First-principles data

r²SCAN predicts that the 13 non-hydroxyl O atoms (those within 4 Å of the defect) at interstitial H (charge -1; as a hydroxyl; nearest metals Zn at 2.2 Å, Zn at 2.4 Å, Zn at 2.5 Å, Zn at 2.6 Å and Zn at 2.7 Å) in amorphous gallium zinc oxide with an atomic Ga:Zn ratio of 1:2 (remark: not checked against measurements; a learned potential made the glass; metals trap two of the electrons, and in HSE06 such forms are almost never as stable as charge +1; includes a lasting rearrangement of the glass; without the cell's charged background, about 0.2 eV higher per unit of positive charge) has a mean O 1s binding energy shift in the initial-state approximation, relative to the same atoms without the defect of -0.22 eV.
r²SCAN gives the 19 non-hydroxyl O atoms (those within 4 Å of the defect) at an O vacancy holding two H (charge +2; as one H on metal and a hydroxyl; the missing O was bonded to 2 In and 2 Ga; nearest metals Ga at 1.7 Å, In at 2.3 Å, In at 2.4 Å, Ga at 2.6 Å and In at 3.5 Å) in amorphous oxide with a metal composition of In:Ga:Zn = 3:2:1 (remark: not checked against measurements; a learned potential made the glass; without the cell's charged background, about 0.2 eV higher per unit of positive charge) a mean O 1s binding energy shift in the initial-state approximation, relative to the same atoms without the defect of 0.25 eV.
r²SCAN gives the 11 O atoms (those within 4 Å of the defect) at an O vacancy (charge 0; the missing O was bonded to 1 In and 2 Ga; nearest metals Ga at 1.5 Å, Ga at 1.8 Å, In at 2.9 Å, In at 2.9 Å and Zn at 3.2 Å) in amorphous In-Ga-Zn oxide (In:Ga:Zn = 1:2:1) (remark: not checked against measurements; a learned potential made the glass) a mean O 1s binding energy shift in the initial-state approximation, relative to the same atoms without the defect of -0.03 eV.
r²SCAN gives the 13 non-hydroxyl O atoms (those within 4 Å of the defect) at interstitial H (charge -1; as a hydroxyl; nearest metals Ga at 2.5 Å, Ga at 2.6 Å, In at 2.6 Å, Ga at 2.8 Å and In at 2.8 Å) in amorphous In-Ga oxide (In:Ga = 1:2) (remark: not checked against measurements; a learned potential made the glass; metals trap two of the electrons, and in HSE06 such forms are almost never as stable as charge +1; includes a lasting rearrangement of the glass; without the cell's charged background, about 0.2 eV higher per unit of positive charge) a mean O 1s binding energy shift in the initial-state approximation, relative to the same atoms without the defect of 0.03 eV.
r²SCAN predicts that the 11 O atoms (those within 4 Å of the defect) at an O vacancy (charge +2; the missing O was bonded to 1 Ga and 3 Zn; nearest metals Zn at 2.0 Å, Zn at 2.1 Å, Zn at 2.1 Å, Ga at 2.5 Å and Zn at 3.2 Å) in amorphous In-Ga-Zn oxide (In:Ga:Zn = 1:3:6) (remark: not checked against measurements; a learned potential made the glass; without the cell's charged background, about 0.2 eV higher per unit of positive charge) has a mean O 1s binding energy shift in the initial-state approximation, relative to the same atoms without the defect of 0.14 eV.
r²SCAN predicts that the 12 O atoms (those within 4 Å of the defect) at interstitial H (charge -1; as H on metal; nearest metals In at 1.9 Å, In at 1.9 Å, Ga at 2.6 Å, In at 3.2 Å and Ga at 3.3 Å) in amorphous indium gallium oxide with an atomic In:Ga ratio of 2:1 (remark: not checked against measurements; a learned potential made the glass; usually not the lowest form at this charge; includes a lasting rearrangement of the glass; without the cell's charged background, about 0.2 eV higher per unit of positive charge) has a mean O 1s binding energy shift in the initial-state approximation, relative to the same atoms without the defect of -0.03 eV.